DFT results

MACE-MPA-0+D3(BJ) (machine-learned potential) gives ZnTaNO2 (space group I4/mcm) a volume of 11.5 Å³/atom.
r2SCAN gives Ti3Ru2Cu (space group P4/mmm) a lattice constant a of 3.064 Å, a lattice constant c of 9.181 Å, a density of 7.883 g/cm³, a mean distance to the nearest neighbour of 2.645 Å and a shortest distance between two atoms of 2.638 Å.
r2SCAN predicts that the neutral Gd vacancy (5-fold site) in gadolinium sesquichloride (space group C2/m) (30-atom supercell) has a net spin moment of the cell of 80 μB and a largest spin moment on one atom of 7.162 μB.
PBEsol gives Rb2CaBr4 (space group C2/m) a lowest optical phonon at the zone centre (negative if imaginary) of 42.19 cm⁻¹.
PET-OMat-S (machine-learned potential) gives NbWMo3 (space group I4mm) an elastic constant C44 of 84.66 GPa, a Poisson's ratio (Hill average) of 0.316, a longitudinal speed of sound in a polycrystal of 5.727 km/s, a transverse speed of sound in a polycrystal of 2.971 km/s and an elastic Debye temperature of 390.2 K.
r2SCAN+D3(BJ)-ATM+SOC predicts that Hg at the Zn position (site 2 of 5) in Cd2Zn5Te7 (space group P1) (substitution level 1/10) (remark: doubtful: it includes the strain energy of another functional's geometry) has a substitution energy of 0.69 eV.
r2SCAN gives a (11-20)-oriented LaZrPd2Sb2 surface (space group P-3m1) (film thickness 9.1 Å) a mean distance to the nearest neighbour of 2.770 Å, a distance between the film's outermost nuclei of 7.378 Å and a shortest distance between two atoms of 2.613 Å.
PET-OMat-S (machine-learned potential) predicts that the neutral Au vacancy (site 3 of 4) in PdAu9Ag2 (space group P4/mmm) (24-site supercell, all Δμ = 0 relative to the elemental phases) has a formation energy of 0.58 eV.
PBEsol predicts that Pd6BiAs (space group C2/m) has a theoretical band gap of 0.00 eV.
r2SCAN predicts that the (010) surface of Sr3Cu2O5 (space group Immm) (3.9 Å film) has a surface energy of 1.11 J/m2.
PBEsol gives Er2Ru3AuSn2 (space group P-4m2) a volume of 17.8 Å³/atom.
WC predicts that a (1 0 0)-oriented MgHgTe2 surface (space group Pmn2_1) (film thickness 11.5 Å) has an ionization potential of 5.24 eV.